HSE06-D3(BJ)//r2SCAN+rVV10 predicts that the reaction O-[C4H12NSi]* + Hf(NMe2)4 → O-Hf(NMe2)3* + [C4H12NSi]NMe2 (Hf(NMe2)4 = tetrakis(dimethylamido)hafnium) at a full inhibitor layer of bis(dimethylamino)dimethylsilane (bound by SiMe2(NMe2)2 + H* → SiC4H12N* + C2H7N; 1.7 per nm²) on a-HfO2 slab with 6.7 surface OH per nm² (cell footprint 1.19 nm²) (remark: not checked against measurements; a higher saddle may lie on the way; an unconfirmed saddle; one patch of a glass that a learned potential made; other bonds change too) has a TS energy relative to separated reactants of 0.94 eV and a barrier height measured from the adsorbed state of 1.97 eV.

rev-vdW-DF2//r2SCAN+rVV10 gives the reaction Ru(PhEt)(Et-chd) → Ru(PhEt)* + Et-chd (Ru(PhEt)(Et-chd) = (1-ethyl-1,4-cyclohexadiene)(ethylbenzene)ruthenium) at a full inhibitor layer of acetic acid (bound by AcOH + NH2* → C2H3O2* + NH3; 4.3 per nm²) on amorphous Si3N4 with 4.3 NH2 and 4.3 NH per 100 Å² of surface (cell footprint 1.16 nm²) (remark: not checked against measurements; from a constrained structure, not a true saddle; its edge-sharing tetrahedra may be unusually reactive; one patch of a glass that a learned potential made; the products lie above the transition state; the slab has a lower form) a TS energy relative to separated reactants of 2.05 eV and a transition-state destabilization by the inhibitor (positive if raised), inhibited minus uninhibited surface at their respective best sites of 0.56 eV.

optB88-vdW//r2SCAN+rVV10 gives the reaction MoF6 → MoF5* + F* at a full inhibitor layer of bis(dimethylamino)dimethylsilane (bound by SiMe2(NMe2)2 + H* → SiC4H12N* + C2H7N; 2.1 per nm²), less one molecule per cell, on a-SiO2 slab with 4.1 surface OH per nm² (cell footprint 1.45 nm²) (remark: not checked against measurements; one patch of a glass that a learned potential made; the reference layer relaxed to a lower form; the slab has a lower form) a TS energy relative to separated reactants of 1.08 eV.

optB88-vdW//r2SCAN+rVV10 predicts that the reaction Ru(tmm)(CO)3 → C7H5O3Ru* + H* (by C-H scission; Ru(tmm)(CO)3 = tricarbonyl(trimethylenemethane)ruthenium) at a full inhibitor layer of thiophene (bound by thiophene → C4H4S*; 2.5 per nm²) on clean ruthenium (0001) surface (cell footprint 1.57 nm²) (remark: not checked against measurements) has a TS energy relative to separated reactants of 0.42 eV, a barrier height measured from the adsorbed state of 1.32 eV, a transition-state destabilization by the inhibitor (positive if raised), inhibited minus uninhibited surface at their respective best sites of 3.15 eV and an energy change of reaction from isolated reactants to adsorbed products of 0.11 eV.